Crystal, Symmetry, System, Functional, Calculated lowest direct bandgap [eV]
PbSnSTe, P21/m, "(010) surface, 4.3 Å film", HSE12, 2.132
CaInClBr2, Cmcm, -, SOGGA, 3.394
orthorhombic CsCaBr3, No. 63, "(110)-oriented surface, t_film = 12.4 Å", r2SCAN, 4.858
BaHgAsF, P4/nmm, "(100) surface, 4.4 Å film", r2SCAN, 0.874